Computed values

## aqueous oxidation of the Si-Si bond of Si(SiH3)(CH3)(OH)-SiH3 (a cluster model of silicon with carbon) by H2O2, 3 further explicit waters, etchant at 1 mol/L, multistep oxidation
r²SCAN-D4/SMD//B3LYP-D4 results
remark: this method missed its lab check; the change with temperature is unreliable
log10 of the Eyring rate constant per bond (s⁻¹) at 80 °C and 1 M etchant: -2.0

## gas-phase reaction Sn(OtBu)2 → Sn(OH)(OtBu) + Me2C=CH2
CCSD(T)//PBE0-D3(BJ) results
remark: not checked against measurements
reaction enthalpy at 298 K: 58.5 kJ/mol